compound; symmetry; case; functional; result
titanium manganese antimonide (Ti2Mn3Sb); No. 164; double counting: fixed, bands: pbesol, kelvin: 600; PBEsol+DMFT at 600 K with a fixed double counting, paramagnetic; "DMFT bandgap Eg in the PM phase 0.0 eV; effective mass enhancement from dynamical mean-field theory 2.85; coefficient of the T-linear electronic heat capacity per formula unit in DMFT 37.9 mJ/(mol K²); largest PM-state long-lived site magnetic moment along one axis calculated with DMFT 1.91 μB; maximum root-mean-square z component of the instantaneous local moment in DMFT 2.64 μB"
ReIr; Pmma; (101) surface; r²SCAN; electron work function 4.8 eV